r2SCAN gives ZnAuPtNi (P4/mmm) (nonmagnetic calculation) a volume of 14.1 Å³ per atom.

PBEsol gives PtNa2C6N6 (P-31m) a calculated band gap of 5.68 eV.

MACE-MPA-0 (machine-learned potential) predicts that UPd5Al2 (I4/mmm) has an energy of formation of -0.69 eV per atom.

PBEsol predicts that Ga4C2SSe (I-4) (on the lattice of Al4C2SSe) has an elastic constant C13 of 115.7 GPa, an elastic constant C33 of 184.3 GPa, an elastic constant C44 of 87.64 GPa, a Poisson's ratio (Hill average) of 0.306, a longitudinal speed of sound in a polycrystal of 6.406 km/s and a transverse speed of sound in a polycrystal of 3.385 km/s.

AM05 predicts that Ru3CuGa4 (R-3m) (at 8 GPa) has a density of states within about 0.2 eV of the Fermi level of 0.261 states/eV per atom.

r2SCAN+D3(BJ) gives Nb2SSeTe2 (P3m1) (P3m1 chemical order, 27% hetero-pairs) an energy of formation of -0.80 eV per atom.

PBEsol gives Sr4Sn3Si (Pmm2) (-1.5% uniaxial strain along [001]) a density of states within about 0.2 eV of the Fermi level of 0.431 states/eV per atom, an energy relative to the unstrained cell of 1.377 meV/atom and a uniaxial stress, positive in tension of -0.976 GPa.

r2SCAN+rVV10 gives Sn2Sc6C (P-3m1) (remark: doubtful: it includes the strain energy of another functional's geometry) an energy of formation of -0.70 eV per atom.